Formula & Symmetry & Case & Functional & Remark & Result \\
\hline
orthorhombic Mg$_{2}$KCsSbAs & #44 & - & LDA & - & directionally averaged hole effective mass (harmonic mean) 0.529 m0 \\
monoclinic GaAl$_{3}$In$_{6}$P$_{10}$ & #5 & - & PBEsol & doubtful: it relaxed to a cell whose proportions differ from the given one's by over 8% & directionally averaged hole effective mass (harmonic mean) 0.214 m0; enthalpy of mixing ΔH$_{mix}$ from the I$\bar{4}$m2 end members In$_{3}$Ga$_{2}$P$_{5}$ and In$_{3}$Al$_{2}$P$_{5}$ 0.760 meV atom⁻¹ \\
monoclinic Bi$_{4}$Pt$_{2}$Ni$_{2}$Ti$_{3}$ & #5 & - & r2SCAN & - & directionally averaged hole effective mass (harmonic mean) 0.664 m0; enthalpy of mixing ΔH$_{mix}$ from the I$\bar{4}$2m end members Ti$_{3}$Pt$_{4}$Bi$_{4}$ and Ti$_{3}$Ni$_{4}$Bi$_{4}$ 10.12 meV atom⁻¹ \\
Cd4HgS5 & Imm2 & - & PBEsol & - & directionally averaged hole effective mass (harmonic mean) 0.232 m0 \\
tetragonal SnHfO$_{4}$ & #141 & - & PBEsol & doubtful & directionally averaged hole effective mass (harmonic mean) 1.087 m0 \\
rhombohedral Zr$_{3}$HfSe$_{8}$ & #166 & two-dimensional (2D) nanosheet, 3 layers & rVV10 & - & directionally averaged hole effective mass (harmonic mean) 0.184 m0 \\
Ga3TeSeS & Cm, #8 & - & PBEsol+D3(BJ) & - & directionally averaged hole effective mass (harmonic mean) 0.412 m0 \\
rhombohedral Ge$_{2}$O$_{3}$ & #148 & - & LDA & - & directionally averaged hole effective mass (harmonic mean) 0.736 m0 \\
rhombohedral Cd$_{3}$Mg$_{2}$SSe$_{4}$ & #160 & - & PBEsol & - & directionally averaged hole effective mass (harmonic mean) 0.320 m0; G$_{H}$ 15.60 GPa; VRH Young's modulus 42.49 GPa; elastic constant C$_{11}$ 77.66 GPa; elastic constant C$_{12}$ 41.13 GPa \\
tetragonal VNbIn$_{2}$O$_{8}$ & #82 & - & SCAN & - & directionally averaged hole effective mass (harmonic mean) 1.897 m0 \\
Ca2Pb2TeS3 & I4/mmm & - & HSE06 & - & directionally averaged hole effective mass (harmonic mean) 0.160 m0; enthalpy of mixing ΔH$_{mix}$ from the P4/mmm end members CaPbTe$_{2}$ and CaPbS$_{2}$ 70.24 meV atom⁻¹ \\
monoclinic W$_{2}$MoCa$_{4}$SeO$_{16}$ & #3 & - & PBEsol & - & directionally averaged hole effective mass (harmonic mean) 2.396 m0; enthalpy of mixing ΔH$_{mix}$ from the P2/c end members Ca$_{2}$MoWO$_{8}$ and Ca$_{2}$WSeO$_{8}$ -1.006 meV atom⁻¹ \\
orthorhombic SrS$_{2}$O & #41 & - & MS1 & doubtful & directionally averaged hole effective mass (harmonic mean) 1.169 m0 \\
orthorhombic PdNaKS$_{2}$ & #36 & - & r2SCAN & doubtful & directionally averaged hole effective mass (harmonic mean) 2.314 m0 \\
CsRbScAgF6 & R3 & - & PBEsol & doubtful & directionally averaged hole effective mass (harmonic mean) 2.377 m0 \\
CaAlAsO & P63mc & - & HISS & - & directionally averaged hole effective mass (harmonic mean) 0.330 m0 \\